Simulation summary

We ran r2SCAN+U on Sr12Co6GeSi11O42 (P1) and found that its shear modulus of elasticity is 42 GPa and its Young's modulus is 110 GPa.

We ran r²SCAN on double perovskite Sr2SmSbO6 and found that its electronic dielectric permittivity εel (r2SCAN meta-GGA) is 3.76.